{"compound": "hcp Cd", "space_group": "P6_3/mmc, hexagonal", "system": "external pressure of 4 GPa", "method": "PBEsol", "lowest ω_opt(Γ) (< 0 if imaginary) [1/cm]": 48.50}
{"compound": "Pb7S4Se3", "space_group": "R3m, rhombohedral", "method": "PET-OMat-S (machine-learned potential)", "lowest ω_opt(Γ) (< 0 if imaginary) [1/cm]": 19.89}
{"compound": "Ge3Si", "space_group": "P3m1, trigonal", "system": "+1.5% (0001) biaxial strain, out-of-plane dimension fixed", "method": "Tersoff (force field)", "lowest ω_opt(Γ) (< 0 if imaginary) [1/cm]": 72.61}
{"compound": "perite BiPbO2Cl", "system": "-2% (100) biaxial strain", "method": "PBEsol", "lowest ω_opt(Γ) (< 0 if imaginary) [1/cm]": 70.48, "mean electronic dielectric constant ε∞": 6.131, "mean long-wavelength refractive index": 2.476}